## V3In (space group Pm-3n)
r2SCAN results
cell volume per atom: 15.1 A^3/atom

## Ca2Pd3Si (space group R-3m), -1% biaxial strain in the (11-20) plane
optPBE-vdW results
cell volume per atom: 18.5 A^3/atom

## Al4Pb (space group I4/m)
TPSS results
cell volume per atom: 19.9 A^3/atom

## InGa2AlSb4 (space group Amm2)
MACE-MPA-0 (machine-learned potential) results
cell volume per atom: 31.3 A^3/atom

## Ti4SiCN2 (space group Pmm2)
HSE06 results
cell volume per atom: 12.8 A^3/atom

## Al5N2As3 (space group R3m)
PBEsol results
cell volume per atom: 17.3 A^3/atom

## AgCd2InO4 (space group I-42m)
r2SCAN results
cell volume per atom: 16.3 A^3/atom

## MgSc3C (space group Pm-3m)
LDA results
cell volume per atom: 18.4 A^3/atom